Simulation summary

With hybrid DFT (HSE06), we obtain for a Pd-for-Pt substitution in MgTiIrPt (I-4m2, #119) (1 of 8 replaced) a density of states within about 0.4 eV of the Fermi level of 0.228 states/eV per atom.

Calculations on a neutral native Se interstitial in Y8C3Se4O (R-3m, #166) (supercell of 32 atoms) with v2-sregTM yield a density of states within about 0.4 eV of the Fermi level of 0.171 states/eV per atom.

With DFT (r2SCAN), we obtain for Ni substituting for Pd in PdGa5 (I4/mcm) (1 in 4) (remark: doubtful) a density of states within about 0.4 eV of the Fermi level of 0.221 states/eV per atom.

With DFT (LDA), we obtain for YNi2Zn3 (P6/mmm, #191) a density of states within about 0.4 eV of the Fermi level of 0.599 states/eV per atom.

Calculations on a Cd-for-Ag substitution (next to 4 Ag and 8 Al) in Ag3Al5 (P-4m2, #115) (1 of 12 replaced) with DFT (PBEsol) yield a density of states within about 0.4 eV of the Fermi level of 0.368 states/eV per atom.

With SCAN+rVV10, we obtain for a H-for-O substitution in pyrite-type IrO2 (H doping level: 3.12%) a density of states within about 0.4 eV of the Fermi level of 0.580 states/eV per atom.

With hybrid DFT (HSE06), we obtain for Eu2PtCuAl4 (Pm, #6) a density of states within about 0.4 eV of the Fermi level of 0.386 states/eV per atom, a spin polarisation near the Fermi level of 5.08 % and a largest spin moment on one atom of 6.958 μB.

Calculations on neutral interstitial C in Ba2Pd6SiP (R-3m, #166) (supercell of 30 atoms) with HSEsol yield a density of states within about 0.4 eV of the Fermi level of 0.253 states/eV per atom.